Task: estimate the r2SCAN result for the neutral point defect V<sub>Na</sub> (site 1 of 2) in sodium strontium lead chloride Na<sub>2</sub>SrPbCl<sub>6</sub> [R3] (supercell of 40 atoms).
Answer: net spin magnetic moment per cell 1 Bohr magnetons and maximum spin magnetic moment on a single atom 0.056 Bohr magnetons

Q: What does HSE06 give for the point defect Hg<sub>Al</sub> (next to 6 Al and 6 Ti) in r-TiAl<sub>2</sub> (substituted fraction x = 1/16)?
A: The electronic density of states near the Fermi level (within about 0.4 eV) is 0.325 states/eV per atom.

Q: What does PBEsol give for the (101) surface of PtAl4Ge [P4/mmm] (3.4 Å film)?
A: The work function is 4.08 eV.

Q: What does PBEsol give for the (0001) facet of iron silicide Fe<sub>3</sub>Si [P6<sub>3</sub>/mmc] (t<sub>film</sub> = 4.1 Å) (remark: doubtful)?
A: The MAE per atom (> 0 for easy axis) is 0.184 meV/atom and the E<sub>MCA</sub>/A of the film (> 0 for easy axis) is 1.131 mJ/m².

Q: What does r2SCAN give for the point defect Os<sub>Ru</sub> in pyrochlore Ca<sub>2</sub>Ru<sub>2</sub>O<sub>7</sub> (substituted fraction x = 1/8) (remark: doubtful: the cells may be in different spin or electronic states, so their differences needn't come from the stated change)?
A: The electronic density of states near the Fermi level (within about 0.4 eV) is 0.348 states/eV per atom.

Q: What does r²SCAN+rVV10 give for the silver nickel gallium fluoride AgNi<sub>2</sub>GaF<sub>8</sub> [Cmmm] (remark: doubtful)?
A: The hole eff. mass (directional harmonic avg.) is 3.043 m_e.

Q: What does HSE06+D3(BJ) give for the neutral point defect V<sub>Se</sub> (site 1 of 3) in ordered GaSe<sub>0.375</sub>S<sub>0.625</sub> [P1] (32-atom supercell, referenced to the pure elements) (remark: doubtful: it includes the strain energy of another functional's geometry)?
A: The formation energy E<sub>f</sub> is 3.18 eV.

Task: estimate the HSE06 result for the neutral point defect Pt<sub>Sn</sub> in Pt<sub>9</sub>InSn<sub>2</sub> intermetallic [P4/mmm] (supercell of 24 atoms).
Answer: electronic density of states near the Fermi level (within about 0.4 eV) 0.610 states/eV per atom

Task: estimate the HSE06 result for the (100) facet of Ta<sub>2</sub>NbMo<sub>5</sub> intermetallic [I4/mmm] (t<sub>film</sub> = 4.5 Å).
Answer: electronic density of states near the Fermi level (within about 0.2 eV) 0.914 states/eV per atom

Task: estimate the rVV10 result for the point defect Pb<sub>Se</sub> (site 1 of 2) in ε-InSe (25% Pb doping).
Answer: computed ε(lowest unoccupied) − ε(highest occupied) 0.000 eV

Q: What does PET-OMAD-S (machine-learned potential) give for Rb<sub>2</sub>Cs<sub>2</sub>Au<sub>8</sub>As<sub>3</sub>P [C222] (remark: doubtful: it relaxed to a cell whose proportions differ from the given one's by over 8%)?
A: The E<sub>f</sub> is -0.28 eV per atom.

Q: What does LDA give for the (10-10) facet of magnesium silver chloride MgAgCl<sub>3</sub> [P-31m] (t<sub>film</sub> = 17.0 Å)?
A: The ionization potential is 7.37 eV.

Q: What does HSE06 give for the zirconium tungsten titanium carbide ZrWTi<sub>3</sub>C<sub>5</sub> [R3m]?
A: The electronic density of states near the Fermi level (within about 0.4 eV) is 0.182 states/eV per atom.

Q: What does r²SCAN+D3(BJ) give for a neutral Cu-on-In antisite in ScCu9In2 [C2/m] (36-atom cell)?
A: The electronic density of states near the Fermi level (within about 0.4 eV) is 0.452 states/eV per atom.

Task: estimate the r2SCAN result for the (100) surface of Mo3CoNi2Si3 [Imm2] (7.4 Å film).
Answer: mean NN distance 2.292 angstrom, height difference between the highest and lowest nuclei in the film 6.021 angstrom and shortest interatomic distance d<sub>min</sub> 2.204 angstrom

Task: estimate the HSE06 result for Nb<sub>2</sub>Mo<sub>2</sub>CN<sub>3</sub> [P2/m].
Answer: computed bandgap 0.00 eV